Calculated properties

OH-terminated amorphous HfO<sub>2</sub> (6.7 OH nm⁻²), F atom (bonded to Hf; accepting an H bond from O) of intact adsorbed HfF4, coverage 0.84 per nm² by HSE06 ΔSCF on r²SCAN+rVV10 geometries (remark: its lab check passed, but had no case like this; one small patch, and a learned potential made the glass) → fluorine 1s ionisation energy referred to the adsorbate-free surface's vacuum level after calibration against a single measured line 689.25 eV
formation of rearranged NiPr<sub>2</sub>⁺ from Si(NiPr<sub>2</sub>) by electron impact in the gas phase (other products: Si + 2e⁻) by ωB97M-V//ωB97X-D3(BJ) (remark: not checked against measurements) → thermochemical onset at 0 K 8.98 eV